Calculated properties

According to r2SCAN meta-GGA, Sr_{La} in rhombohedral AlLaO3 (ground-state structure at each charge state q) (remark: rough, as the host's stress is far from linear; not checked against measurements) has a defect relaxation volume in charge state -1 at E_F = E_VBM of 0.1 Å3, a V_rel (q = -1, E_F = CBM) of 1.0 Å3, a rate of change of the formation energy with equibiaxial tensile strain in (001), charge -1, Fermi level at the top of the valence band of 12 meV/% and a formation energy change per unit tensile strain under [100] uniaxial stress, q = -1, E_F at the valence band maximum of 3 meV/%. According to DFT-LDA, zinc blende Al0.75Sc0.25N with Mg on 4.17% of the cation sites and Si on 4.17% of the cation sites (stress-free, one quasi-random Al32Sc12Si2Mg2N48 cell) (remark: not checked against measurements) has a lattice parameter a of 4.461 angstrom. At the r²SCAN on an unrelaxed geometry taken from a crystal level, gaseous Ta(iPr-guan)(C5Me5)(NtBu) (derived from the crystal (space group P21/c, 4 formula units per primitive cell)) shows a S = 3/2 state energy relative to S = 1/2 of 376 kJ mol⁻¹. At the RPBE on rescaled r²SCAN geometries level, a freestanding 0.49-nm-thick (100)-oriented thin film of Al2Pt (Fm-3m) (atomic layers: 3, termination: Al on both faces) shows an electronic density of states at the Fermi energy, N(E_F) of 0.329 states/(eV atom). At the harmonic transition-state theory on r²SCAN+rVV10//rev-vdW-DF2 level, the reaction Mo(N(CH3)2)4* → Mo(CH3NCH2)(N(CH3)2)3* + H* on Si-terminated tetragonal MoSi2(112) (remark: the same calculation in rev-vdW-DF2 missed its lab check on barriers) shows a log₁₀ of the forward rate constant k_f (s⁻¹) at 200 °C of 1.7, a log10 of the reverse rate constant in s⁻¹ at 300 °C, per site at unit coverages of -0.7 and a log10 of the reaction probability per gas-surface collision at 300 °C of 0.0. According to HSE06 hybrid DFT, a regular Si-Si bond with added H and OH near the interface of SiO2 on Si(001) (model 3) (1.6 angstroms inside the silicon from interface 1) (remark: one site in one model; a metastable level; a lower structure may be missing; its rebonding leaves an atom further out short of a bond; its depth differs with its charge; this method missed its lab check) has a (+2/+1) charge transition level above the Si VBM of 0.35 eV. According to harmonic transition-state theory on optB88-vdW//rev-vdW-DF2, the conversion of adsorbed H2O to adsorbed OH plus adsorbed hydrogen on Ru(0001) covered beforehand by 1.3 DMBD per nm² (1.59 nm² cell, dmbd: 2,3-dimethylbutadiene) (remark: the same calculation in rev-vdW-DF2 missed its lab check on clean surfaces' barriers) has a log₁₀ of the forward rate constant k_f (s⁻¹) at 200 °C of 6.2, a log₁₀ of the forward rate constant k_f (s⁻¹) at 300 °C of 7.3, a log₁₀ of the forward rate constant k_f (s⁻¹) at 400 °C of 8.1 and a log10 of the reverse rate constant in s⁻¹ at 300 °C, per site at unit coverages of 4.0. At the RPBE level, a single Pt adatom on Mg(0001) (remark: the same calculation in r2SCAN+rVV10 missed its lab check on barriers; the adatom is metastable, as it's lower once it enters or rearranges the surface) shows an E_exch, barrier for swapping with a top-layer atom of 0.256 eV. According to PBE0-D3(BJ) on r²SCAN+rVV10 geometries, the reaction Si-O + H2S → Si-SH + H-O of one molecule with one Si-O bond in non-crystalline SiO2 with 1 mol of OH per 6 mol of Si (simulation cell Si36O75H6) (mean of representative bonds, n = 3) (remark: barely checked against measurements; the glass is a bond-switching model; probably about 0.2 eV too low, to judge by coupled cluster on molecules; at some sites the attacked bond doesn't fully break) has an energy of the transition state with respect to the separated reactants (free molecule and glass) of 2.21 eV and a barrier to reaction from the molecule's energetically most favourable state beside the bond of 2.35 eV. According to r²SCAN ΔSCF on r²SCAN+rVV10 geometries, an O atom (in CH3O3Zn; bonded to O and Zn; accepting an H bond from O) of the adsorbed product of the step O-ZnMe* + O3 → O-Zn(OOOMe)* (earlier: ZnMe2 binds at O-H and loses Me as CH4) on α-cristobalite SiO2 (101) with silanol number α_OH = 4.9 nm⁻² (single silanols) (adsorption density 0.61 nm⁻²) (remark: not checked against measurements; the product may have lower forms; less sure, as electrons probably drifted into a level that the hole pulls down) has an O 1s BE shift (reference: O attached to O in O3 vapor) of -3.77 eV and a final-state contribution ΔE_final to the O 1s BE shift from O bonded to a neighboring O in gaseous O3 of -1.72 eV. At the PBEsol on HSE06 geometries level, Hf_{Si}–Hf_{Si} in beta-Si3N4 (charge -1, spin 1/2, about C1 symmetry, nucleus: Si with 4 N at 1.66 to 1.74 Å, 3.06 Å from the atom with the most spin) shows a Voronoi spin population of the atom of 0.011 electrons. At the r²SCAN+rVV10 level, polar orthorhombic (Pca21) Hf0.5Zr0.5O2 with Al on 6.25% of the cation sites and F on 3.12% of the anion sites (stress-free, one quasi-random Hf15Zr15Al2O62F2 cell) shows an effective CN of O of 3.3, a mean bond length around O of 2.115 angstrom, an effective CN of F of 1.9 and a mean bond length around F of 2.086 angstrom. According to r2SCAN meta-GGA, an O atom (bonded to 1 In and 2 Ga; 3.41 Å from the defect) at two interstitial H from a split H2 (charge 0; as one H on metal and a hydroxyl; the metals nearest to either H are In at 1.9 Å, In at 2.4 Å, Ga at 2.4 Å, In at 2.5 Å and In at 2.9 Å) in a-InGaO (In:Ga = 3:1) (remark: such values missed their lab check; a learned potential made the glass) has a ¹⁷O quadrupole coupling C_Q (eQV_zz/h) of 4.81 MHz and an asymmetry η_Q of the quadrupole coupling tensor of 0.75. At the r2SCAN meta-GGA level, vacancy-mediated migration of Pd in Mo2C (Pbcn) (substituting for Mo, with an Mo vacancy partner, cell setting a < c < b) (remark: not checked against measurements) shows a solute–vacancy binding energy (positive = attractive) of 0.45 eV. At the RPBE level, S diffusion along the Σ9 (114)[1-10] symmetric tilt grain boundary in bcc Mo (remark: the same calculation in r2SCAN missed its lab check) shows a S–V pair migration energy along [1-10] (Mo sites) of 0.96 eV, a S–V pair migration energy along [22-1] (Mo sites) of 1.72 eV and an E_m of the S interstitial/interstitialcy along [1-10] of 1.21 eV. At the ωB97M-V/SMD//B3LYP-D4 with 12 explicit outer waters level, aqueous [Ru(H2PO4)2(OH)(H2O)3] (octahedral, doublet, ligand bound by 2 phosphoryl O, protonated at phosphoryl O ×4; ligand, in any protonation state: phosphate) shows a total IAO charge on the outer water molecules of 0.29 e. At the r²SCAN on r²SCAN+rVV10 geometries level, a surface O atom (bonded to 2 La, and to C of the adsorbate; 1.6 Å above the adsorbate-free surface's top heavy atom) beside reacted hexafluorobutadiene (split into 3 × F (on La) and C4F3 (on La and O)) on adsorbate-free hexagonal La2O3(0001) (adsorption density 0.83 nm⁻²) (remark: other products may be lower; a little less sure, as it converged slowly) shows a Bader atomic charge q(O) in the core-hole final state, hole charge counted of -0.73 e. According to r2SCAN meta-GGA, N on P's site next to interstitial H in zinc-blende GaP (F-43m) (charge +1) (remark: such values missed their lab check, which had only other elements; one k-point can split like atoms by about 0.3 eV) has an initial-state Ga 2p BE shift vs. the perfect crystal (avg. of 3 atoms, 2.2 Å from defect center) of 0.64 eV, a defect-induced change in the 2p binding energy of one gallium atom 2.9 Å from the center of the defect (initial-state model, relative to the perfect crystal) of 1.02 eV, a P 2p BE(defective) − BE(pristine), initial state only, 4-atom mean for the lower-valued of 2 kinds of site at 3.8 Å from the defect centre of 0.29 eV, an initial-state P 2p core-level binding energy shift relative to the pristine crystal, averaged over 3 atoms at 3.8 Å from the defect center (higher value of 2 inequivalent site types at that distance) of 0.51 eV, an initial-state P 2p BE shift vs. the perfect crystal (avg. of 3 atoms, 4.0 Å from defect center) of 0.19 eV and a defect-induced change in the 2p binding energy of one gallium atom 5.9 Å from the center of the defect (initial-state model, relative to the perfect crystal) of 0.33 eV. At the rev-vdW-DF2 level, the elementary step CH2CCHNCH* → CH2CCHN* + CH* over Al/Cu-terminated CuAl2(101) (θ phase) (remark: not checked against measurements; the surface itself rearranges) shows a reaction energy at infinite separation of the adsorbed species of -0.28 eV. At the PBE0-D3(BJ)//ωB97X-D3(BJ) level, the reactant complex of the gas-phase ligand exchange Ti(CH3)2Cp2 + AlH3 → TiH(CH3)2Cp + AlH2Cp (spin multiplicity 1) (remark: not checked against measurements) shows an enthalpy relative to the separated reactants at 298 K of -52.9 kJ mol⁻¹. According to HSE06 ΔSCF on r²SCAN+rVV10 geometries, a C atom (in C5H7O2; bonded to 3 H and C; one of 2 alike) of reacted acetylacetone (enol) (split into C5H7O2 (on Ga) and H (on O)) on bare β-Ga2O3 (010) surface (adsorption density 0.73 nm⁻²) (remark: not checked against measurements; the surface is metastable, as it has a lower form; other products may be lower) has a C 1s chemical shift relative to C bonded to 3 H and C in gas-phase Hacac, mean of 2 such atoms of 0.05 eV. At the harmonic transition-state theory on rev-vdW-DF2 level, the reaction SiF4* → SiF3* + F* on Si-terminated PtSi(011) (axes b < a < c) precovered with 10.1 Si per nm² (1.58 nm² cell) (remark: this method missed its lab check on clean surfaces' barriers) shows a log₁₀ of the forward rate constant k_f (s⁻¹) at 200 °C of 3.4, a log₁₀ of the forward rate constant k_f (s⁻¹) at 300 °C of 4.8, a log₁₀ of the forward rate constant k_f (s⁻¹) at 400 °C of 5.8, a log10 of the reverse rate constant in s⁻¹ at 300 °C, per site at unit coverages of -1.0 and a log10 of the reaction probability per gas-surface collision at 300 °C of -8.2. At the LAK on r²SCAN geometries level, a Ga atom (bonded to 5 O; to 6 O without the defect; 2.51 Å from the defect) at an O vacancy holding two H (charge +2; as one H on metal and a hydroxyl; the missing O was bonded to 1 In and 2 Ga; nearest metals Ga at 1.9 Å, In at 2.1 Å, Ga at 2.5 Å, In at 3.1 Å and Ga at 3.5 Å) in a-In–Ga–Zn–O with cation ratio In:Ga:Zn = 2:3:1 (remark: such values missed their lab check; a learned potential made the glass; the sign means little, as η is near 1) shows a gallium-71 quadrupolar coupling C_Q of 22.8 MHz. At the PBEsol on HSE06 geometries level, Rh_{Ti} in antiferrodistortive TiSrO3 (charge +1, spin 1, about C1 symmetry, nucleus: O with 1 Rh at 1.86 Å, 1 Ti at 2.16 Å and 2 Sr at 2.69 Å, 1.86 Å from the atom with the most spin) (remark: some of the distortion may be the host's own) shows an isotropic ¹⁷O HFCC of -4.83 MHz, a ¹⁷O anisotropic hfi parameter (A∥ − a)/2 of 12.6 MHz, a quadrupolar coupling constant χ of oxygen-17 of -3.28 MHz and a Voronoi spin population of the atom of 0.331 electrons.